{"formula": "rock-salt MnN", "case": "Pb on the Mn site, site fraction 1/16", "xc": "DFT-r2SCAN", "remark": "not the ground state", "lattice constant a [Å]": 4.271, "mean distance from the doped site to its 6 nearest neighbours [Å]": 2.301, "change in volume per atom [%]": 5.583}
{"formula": "Cu₂GeS₂Se", "sg": "Imm2", "case": "Sb on the Ge site, site fraction 1/5", "xc": "DFT-HSE06", "density of states within about 0.4 eV of the Fermi level [states/eV per atom]": 0.102}
{"formula": "Mg₃Cd₃STe₅", "sg": "P3m1", "case": "neutral Cd self-interstitial, vs. pure elements, 48 atoms/cell", "xc": "r2SCAN+D4", "defect formation energy [eV]": 1.65}
{"formula": "Ag₂O₃", "sg": "Fdd2", "case": "Mo on the Ag site, site fraction 1/12", "xc": "DFT-r2SCAN", "lattice constant a [Å]": 10.62, "lattice constant b [Å]": 13.11, "lattice constant c [Å]": 3.635, "mean distance from the doped site to its 4 nearest neighbours [Å]": 1.907, "change in volume per atom [%]": 1.307}